S at the O position (S_O) in bixbyite indium oxide (space group Ia3̄) (charge +3, spin 1/2, about C1 symmetry, nucleus: In with 6 O at 2.11 to 2.22 Å, 4.84 Å from the atom with the most spin) was studied in DFT-HSE06 (remark: this charge is never the stable one; the isotropic part lacks core polarization), where its isotropic part of the ¹¹⁵In hyperfine interaction equals -72.9 MHz and its axial hyperfine parameter b for indium-115 (with A∥ = a + 2b) equals 2.75 MHz.
Within DFT-HSE06, Zn on Ga's site next to Zn on Ga's site in InGaZnO4 (space group P2/m) (Ga and Zn ordered in rows, charge -1, spin 1/2, about Cs symmetry, nucleus: In with 6 O at 2.16 to 2.21 Å, 3.28 Å from the atom with the most spin) (remark: the isotropic part lacks core polarization) is found to have an isotropic part of the ¹¹⁵In hyperfine interaction of -13.1 MHz and an axial hyperfine parameter b for indium-115 (with A∥ = a + 2b) of -0.07 MHz.